{"formula": "Sr2Bi2O5", "sg": "P21/c", "case": "Zn substituting for Bi, 1 in 8", "xc": "r2SCAN+SOC", "remark": "doubtful: it includes the strain energy of another functional's geometry", "substitution energy [eV]": 1.04}
{"formula": "TiPd2Au4", "sg": "C2/m", "case": "W substituting for Ti, 1 in 4", "xc": "r2SCAN+D3(BJ)-ATM", "density of states within about 0.4 eV of the Fermi level [states/eV per atom]": 0.425}
{"formula": "trigonal As2Ga6N3P", "sg": "P31m", "xc": "DFT (r2SCAN)", "density of states within about 0.4 eV of the Fermi level [states/eV per atom]": 0.090}
{"formula": "trigonal ordered Mg0.25Hg0.5Zn0.25S", "sg": "P3m1", "case": "Cd-on-Hg substitution (site 2 of 2), x_Cd = 25%", "xc": "hybrid DFT (HSE06)", "lattice constant a [Å]": 4.052, "lattice constant c [Å]": 13.25, "mean distance from the doped site to its 4 nearest neighbours [Å]": 2.524, "change in volume per atom [%]": -0.240}
{"formula": "GaAl3P3As", "sg": "Cm", "case": "neutral Al vacancy (next to 1 As and 3 P), 32-atom cell, from the pure elements", "xc": "N12", "remark": "doubtful: it includes the strain energy of another functional's geometry", "defect formation energy [eV]": 5.00}
{"formula": "rhombohedral BiRhS2", "sg": "R-3m", "case": "neutral S antisite on the Rh site, pure-element reservoirs, 28-atom supercell", "xc": "DFT (r2SCAN)", "defect formation energy [eV]": 3.46}
{"formula": "(100)-oriented tetragonal CaMnRuSi2 surface", "sg": "I-4m2", "case": "slab thickness = 7.9 Å", "xc": "HISS", "work function [eV]": 3.91}
{"formula": "monoclinic CuGaO8W2", "sg": "C2/c", "case": "neutral missing Cu atom, simulation box of 48 atoms", "xc": "DFT (r2SCAN)", "computed widest gap near the Fermi level [eV]": 1.069, "computed gap between filled and empty levels [eV]": 0.000}
{"formula": "rhombohedral C5Hf2Nb2V", "sg": "R-3m", "xc": "DFT (r2SCAN)", "density of states within about 0.4 eV of the Fermi level [states/eV per atom]": 0.308}
{"formula": "Y3GeTe2", "sg": "P-3m1", "case": "(11-20) surface, 8.5 Å film", "xc": "DFT (LDA)", "remark": "doubtful: it includes the strain energy of another functional's geometry", "surface energy [J/m2]": 1.18}
{"formula": "D022 VPt3", "sg": "I4/mmm", "case": "Ir substituting for V, 12.5% Ir", "xc": "GAM", "density of states within about 0.4 eV of the Fermi level [states/eV per atom]": 1.013, "spin polarisation near the Fermi level [%]": 28.05, "net spin moment of the cell [μB]": 4.707, "largest spin moment on one atom [μB]": 1.301}
{"formula": "tetragonal ordered Hf0.5Zr0.25Ti0.25O2", "sg": "P-42m", "case": "vanadium-on-Ti substitution, 1-in-4 replacement", "xc": "SCAN+rVV10", "net spin moment of the cell [μB]": 1.001, "largest spin moment on one atom [μB]": 0.959}
{"formula": "trigonal InSiTe3", "sg": "P-31m", "case": "Ga-on-Te substitution, 1-in-18 replacement", "xc": "DFT (r2SCAN)", "computed gap between filled and empty levels [eV]": 0.000}
{"formula": "Ba2CoSi2O7", "sg": "P-421m", "case": "Cu substituting for Co, 1 in 4", "xc": "r2SCAN+rVV10", "net spin moment of the cell [μB]": 10, "largest spin moment on one atom [μB]": 2.577}
{"formula": "Mg12In3Ga", "sg": "P4/mmm", "case": "Au substituting for Mg (site 4 of 5), 1 in 48", "xc": "rev-vdW-DF2", "density of states within about 0.4 eV of the Fermi level [states/eV per atom]": 0.385}
{"formula": "CuCdAlS3", "sg": "Cm", "xc": "hybrid DFT (HSE06)", "computed smallest direct gap [eV]": 1.941}